Crystal; Space group; Method; Remark; ΔEf [eV per atom]
tetragonal La2NiGaSb4; No. 115; DFT-r2SCAN; -; -0.7
trigonal AuScSSe; No. 156; PBE+D3(BJ); -; -0.9
inverse perovskite Sc3AlC; -; DFT-PBEsol; -; -0.6
monoclinic IrPt3Al4; No. 6; PET-OMat-S (machine-learned potential); -; -0.9
orthorhombic Cd2GaTaBi4; No. 25; rev-vdW-DF2; -; 0.4
tetragonal Cd2SeTe; No. 115; SevenNet-0 (machine-learned potential); -; -0.5
cubic Ca3Al; No. 225; DFT (LDA); -; -0.1
monoclinic CoPtNi2Si4; No. 6; DFT-PBEsol; -; -0.6
YFe2Cu5Al5; Cm; DFT-PBE; -; -0.2
Ga2AlSbAs2; Imm2; PBEsol+D3; doubtful: it includes the strain energy of another functional's geometry; -0.2
rhombohedral NaCrSe2; No. 166; DFT (LDA); doubtful: it includes the strain energy of another functional's geometry; -0.7
1T-SnSSe; -; PBE+D3; -; -0.4